First-principles data

Sc-Mg-Hf compound Sc2MgHf (space group P4/mmm, No. 123); r²SCAN; ε′(633 nm) -3.0; ε_2 at 633 nm 22
cesium calcium thorium sulfide Cs2CaThS4 (space group P2/m, No. 10); r2SCAN+rVV10 shifted to the HSE06 gap; n_∞ 2.12; ε_∞ 4.49; index of refraction n for 589 nm light 2.21; birefringence in the long-wavelength limit 0.067; double refraction for 589 nm light 0.080; Abbe number 16
thulium manganese germanide TmMn6Ge6 (space group P6/mmm, No. 191); r²SCAN; DOS at the Fermi level 0.24 per eV per atom
rubidium lead copper fluoride Rb2PbCuF6 (space group I4/m, No. 87); r²SCAN; m_h* (ab plane) 4.2 mₑ; m_h* along c 0.81 mₑ
La2Ti2O7 (space group Cmc21); r²SCAN; number of electrons in occupied 5d states per La atom 1.1; La 5d-band center vs. VBM (occupied states) -2.57 eV; number of electrons in occupied 4f states per La atom 0.2; La 4f-band center vs. VBM (occupied states) -1.41 eV; number of electrons in occupied 3d states per Ti atom 2.0; Ti 3d-band center vs. VBM (occupied states) -2.82 eV
cobalt hafnium telluride CoHfTe2 (space group Cmce, No. 64); r2SCAN+rVV10; number of electrons in occupied 3d states per Co atom 7.9; Co 3d-band center vs. E_F (occupied states) -2.05 eV; number of electrons in occupied 5d states per Hf atom 3.2; Hf 5d-band center vs. E_F (occupied states) -2.95 eV; number of electrons in occupied 5s states per Te atom 1.8; Te 5s-band center vs. E_F (occupied states) -11.73 eV
PdCu3 (space group I4/mmm); r²SCAN; DOS at the Fermi level 0.31 per eV per atom
Mn-Ni-Zn compound MnNi4Zn5 (space group P4/mmm, No. 123); r²SCAN; unscreened plasma frequency 4.79 eV; rms electron group velocity at E_F 5.37 ×10⁵ m/s; ρ_0 × λ 12.7 ×10⁻¹⁶ Ω m²; minimum plasma frequency 4.47 eV; Drude plasma energy (maximum over directions) 5.37 eV; ρ_0λ along the best axis 11.1 ×10⁻¹⁶ Ω m²
La2TeO5 (space group P21/c, No. 14); HSE06; calculated minimum direct band gap 4.09 eV; bandgap calculated with spin–orbit coupling (SOC) 3.98 eV; calculated lowest direct bandgap including spin-orbit interaction 4.06 eV
Nb-Ni-Ru-Ga compound NbNiRuGa (space group I-4m2, No. 119); r²SCAN; EFG V_zz (Nb) -0.54 ×10²¹ V/m²; Nb quadrupolar asymmetry parameter η_Q 0.00; Nb quadrupolar coupling constant C_Q (absolute value) 4.19 MHz; highest pure quadrupole resonance frequency of niobium 0.698 MHz; EFG V_zz (Ni) -4.35 ×10²¹ V/m²; Ni quadrupolar asymmetry parameter η_Q 0.00
Ni2PdPt6 (space group C2/m); r²SCAN; magnetic moment per atom 0.0 μB per atom
Ni-Rh-Pd compound NiRhPd2 (space group Cm, No. 8); r²SCAN; elastic stiffness C11 334 GPa; elastic stiffness C12 124 GPa; elastic stiffness C13 145 GPa; elastic stiffness C22 338 GPa; elastic stiffness C23 150 GPa; elastic stiffness C33 281 GPa